Calculations on P42/mnm TiO2(100) on C2/m Ga4GeO8(001) with r²SCAN+rVV10 with HSE06 band edges yield a valence offset (film less substrate) of 0.231 eV and a conduction offset (film less substrate) of -0.642 eV. With r²SCAN+rVV10 with HSE06 band edges, we obtain for the cubic NaCl (100)/rhombohedral Al₄C₃ (0001) heterointerface a valence offset (film less substrate) of -3.29 eV and a conduction offset (film less substrate) of 1.25 eV. With r²SCAN+rVV10 with HSE06 band edges, we obtain for the cubic SrTiO₃ (100)/tetragonal CaGeN₂ (001) heterointerface a valence offset (film less substrate) of -1.88 eV and a conduction offset (film less substrate) of -2.56 eV. Calculations on the orthorhombic SrZrO₃ (001)/cubic CdTe (110) heterointerface with r²SCAN+rVV10 with HSE06 band edges yield a valence offset (film less substrate) of -2.44 eV and a conduction offset (film less substrate) of 1.57 eV. Calculations on P4/nmm LaOBr(001) on P4/nmm ThOTe(001) with r²SCAN+rVV10 with HSE06 band edges yield a valence offset (film less substrate) of -2.23 eV and a conduction offset (film less substrate) of 2.26 eV. With r²SCAN+rVV10 with HSE06 band edges, we obtain for the cubic LiF (100)/tetragonal AlInP₂ (001) [zincblende (100)] heterointerface a valence offset (film less substrate) of -5.16 eV and a conduction offset (film less substrate) of 4.50 eV. Calculations on Pnma SrHfO3(001) on Pnnm RuSb2(010) with r²SCAN+rVV10 with HSE06 band edges yield a valence offset (film less substrate) of -2.89 eV and a conduction offset (film less substrate) of 2.33 eV. Calculations on the orthorhombic AlGaN₂ (010) [wurtzite (10-10)]/tetragonal YVO₄ (110) heterointerface with r²SCAN+rVV10 with HSE06 band edges yield a valence offset (film less substrate) of 2.34 eV and a conduction offset (film less substrate) of 2.27 eV. With r²SCAN+rVV10 with HSE06 band edges, we obtain for the cubic Mg₃P₂ (110)/cubic CdSe (110) heterointerface a valence offset (film less substrate) of 0.0121 eV and a conduction offset (film less substrate) of 0.853 eV. With r²SCAN+rVV10 with HSE06 band edges, we obtain for the cubic BaSe (100)/tetragonal MnF₂ (100) heterointerface, fit 2 a valence offset (film less substrate) of 1.55 eV and a conduction offset (film less substrate) of -0.602 eV. Calculations on the cubic SrS (100)/tetragonal Ba₃In₂O₆ (001) heterointerface with r²SCAN+rVV10 with HSE06 band edges yield a valence offset (film less substrate) of 1.08 eV and a conduction offset (film less substrate) of 2.38 eV. Calculations on the cubic KMgF₃ (100)/cubic ZnS (110) heterointerface with r²SCAN+rVV10 with HSE06 band edges yield a valence offset (film less substrate) of -3.43 eV and a conduction offset (film less substrate) of 2.96 eV. Calculations on C2/c BiO2(11-1) on F-43m CdTe(110) with r²SCAN+rVV10 with HSE06 band edges yield a valence offset (film less substrate) of -1.84 eV and a conduction offset (film less substrate) of -0.824 eV. Calculations on the cubic CaO (100)/orthorhombic SrSi₆N₈ (100) heterointerface with r²SCAN+rVV10 with HSE06 band edges yield a valence offset (film less substrate) of -1.76 eV and a conduction offset (film less substrate) of -0.886 eV. Calculations on the cubic NaI (100)/cubic BaSe (100) heterointerface, fit 2 with r²SCAN+rVV10 with HSE06 band edges yield a valence offset (film less substrate) of -0.177 eV and a conduction offset (film less substrate) of 1.62 eV. Calculations on Fd-3m MgAl2O4(100) on P213 ZrOS(100), fit 2 with r²SCAN+rVV10 with HSE06 band edges yield a valence offset (film less substrate) of -1.55 eV and a conduction offset (film less substrate) of 2.24 eV. With r²SCAN+rVV10 with HSE06 band edges, we obtain for the cubic MgO (100)/hexagonal SrIn₂P₂ (0001) heterointerface a valence offset (film less substrate) of -3.27 eV and a conduction offset (film less substrate) of 2.42 eV. With r²SCAN+rVV10 with HSE06 band edges, we obtain for the cubic SrF₂ (111)/orthorhombic LaAsTe (100) heterointerface a valence offset (film less substrate) of -7.15 eV and a conduction offset (film less substrate) of 1.46 eV. Calculations on the hexagonal BN (0001)/orthorhombic CsO (010) heterointerface, fit 2 with r²SCAN+rVV10 with HSE06 band edges yield a valence offset (film less substrate) of -2.90 eV and a conduction offset (film less substrate) of -0.608 eV. With r²SCAN+rVV10 with HSE06 band edges, we obtain for the monoclinic HfO₂ (101̄)/cubic TbN (100) heterointerface (remark: 4f levels left out) a valence offset (film less substrate) of -2.65 eV and a conduction offset (film less substrate) of 2.29 eV. With r²SCAN+rVV10 with HSE06 band edges, we obtain for Cc Ga2Se3(010) on P2/c InTaO4(110) a valence offset (film less substrate) of 2.32 eV and a conduction offset (film less substrate) of -0.981 eV. Calculations on the tetragonal Bi₂O₂Se (101)/orthorhombic Bi₂O₂S (011) heterointerface with r²SCAN+rVV10 with HSE06 band edges yield a valence offset (film less substrate) of 0.302 eV and a conduction offset (film less substrate) of -0.0865 eV. Calculations on the tetragonal SnO₂ (110)/tetragonal ScVO₄ (100) heterointerface with r²SCAN+rVV10 with HSE06 band edges yield a valence offset (film less substrate) of 0.0715 eV and a conduction offset (film less substrate) of -1.22 eV. With r²SCAN+rVV10 with HSE06 band edges, we obtain for the cubic LiBr (110)/tetragonal BaSrTi₂O₆ (100) [perovskite (110)] heterointerface, fit 3 a valence offset (film less substrate) of -0.583 eV and a conduction offset (film less substrate) of 2.25 eV. With r²SCAN+rVV10 with HSE06 band edges, we obtain for the trigonal MgCl₂ (0001)/SiO₂ (101) (P4₁2₁2) heterointerface a valence offset (film less substrate) of -1.13 eV and a conduction offset (film less substrate) of -1.68 eV. With r²SCAN+rVV10 with HSE06 band edges, we obtain for the cubic Bi₁₂GeO₂₀ (110)/cubic Bi₄Ge₃O₁₂ (110) heterointerface a valence offset (film less substrate) of 0.217 eV and a conduction offset (film less substrate) of -0.994 eV. With r²SCAN+rVV10 with HSE06 band edges, we obtain for the cubic SrF₂ (111)/cubic CdS (111)A heterointerface, fit 2 a valence offset (film less substrate) of -3.68 eV and a conduction offset (film less substrate) of 3.29 eV. Calculations on the tetragonal CuAlS₂ (110)/monoclinic SrBi₂O₄ (100) heterointerface with r²SCAN+rVV10 with HSE06 band edges yield a valence offset (film less substrate) of 1.71 eV and a conduction offset (film less substrate) of 1.32 eV. With r²SCAN+rVV10 with HSE06 band edges, we obtain for the trigonal MgBr₂ (0001)/orthorhombic InI (111) heterointerface a valence offset (film less substrate) of -3.11 eV and a conduction offset (film less substrate) of 0.930 eV. With r²SCAN+rVV10 with HSE06 band edges, we obtain for the cubic NaF (100)/cubic Cs₂SnCl₆ (100) heterointerface a valence offset (film less substrate) of -1.63 eV and a conduction offset (film less substrate) of 3.29 eV. With r²SCAN+rVV10 with HSE06 band edges, we obtain for the cubic CaS (100)/cubic MgSe (100) heterointerface a valence offset (film less substrate) of -0.886 eV and a conduction offset (film less substrate) of -0.0279 eV. Calculations on the rhombohedral KLaS₂ (101̄4)/monoclinic As₂Te₃ (001) heterointerface with r²SCAN+rVV10 with HSE06 band edges yield a valence offset (film less substrate) of -1.22 eV and a conduction offset (film less substrate) of 1.56 eV.